trigonal HgAs₂(11-20) (P-3m1) (5.5 Å film) was studied in hybrid DFT (HSE06) (remark: doubtful: it includes the strain energy of another functional's geometry), where its γ_surf equals 0.28 J m-2. rhombohedral Mg₄Au₃Cu(11-20) (R-3m) (4.6 Å film) was studied in MACE-MPA-0 (machine-learned potential), where its γ_surf equals 0.74 J m-2. Within r²SCAN+rVV10, the (10-10) surface of La3Pd2NiSn3 (P-62m) (19.7 Å film) is found to have a γ_surf of 1.31 J m-2. Within hybrid DFT (HSE06), the (11-20) surface of Ta3W3Mo (R3m) (11.3 Å film) (remark: doubtful: it includes the strain energy of another functional's geometry) is found to have a γ_surf of 3.17 J m-2. The (110) surface of HfRhNiSn (F-43m) (9.0 Å film) was studied in OFR2 (remark: doubtful: it includes the strain energy of another functional's geometry), where its γ_surf equals 1.51 J m-2. The (100) surface of Pb5Se2Te3 (Immm) (4.4 Å film) was studied in hybrid DFT (HSE06) (remark: doubtful: the cells may differ in a second way, such as a distortion that only some of them made, so their differences needn't come from the stated change), where its γ_surf equals 0.17 J m-2. Within HSE03, the (001) surface of Zr3Ti2N5 (I4/mmm) (11.1 Å film) (remark: doubtful: it includes the strain energy of another functional's geometry) is found to have a γ_surf of 1.20 J m-2. Within mBEEF, the (100) surface of AuSnBi2 (Pmmn) (7.8 Å film) (remark: doubtful: it includes the strain energy of another functional's geometry) is found to have a γ_surf of 0.42 J m-2. Within DFT (r2SCAN), orthorhombic TeO₂(010) (Ima2) (13.1 Å film) is found to have a γ_surf of 0.38 J m-2. Within DFT (LDA), monoclinic MgAgF₄(001) (P2₁/c) (5.4 Å film) is found to have a γ_surf of 0.76 J m-2. tetragonal MoNi₈(100) (I4/mmm) (14.9 Å film) was studied in AM05 (remark: doubtful: it includes the strain energy of another functional's geometry), where its γ_surf equals 3.02 J m-2. Within MACE-MPA-0 (machine-learned potential), the (10-10) surface of NbAu2 (P6/mmm) (16.0 Å film) is found to have a γ_surf of 1.49 J m-2. Within BLYP, the (100) surface of SrMoNiP2 (I-4m2) (7.8 Å film) (remark: doubtful: it includes the strain energy of another functional's geometry) is found to have a γ_surf of 1.01 J m-2. monoclinic HfTiNi₂(100) (P2₁/m) (9.5 Å film) was studied in r²SCAN+rVV10, where its γ_surf equals 2.06 J m-2. tetragonal Y₂Sc₂CSb₂(100) (I4/mmm) (11.1 Å film) was studied in hybrid DFT (HSE06) (remark: doubtful: it includes the strain energy of another functional's geometry), where its γ_surf equals 1.09 J m-2. Within DFT (PBEsol), the (100) surface of Ru2O5 (C2/m) (7.7 Å film) is found to have a γ_surf of 0.74 J m-2.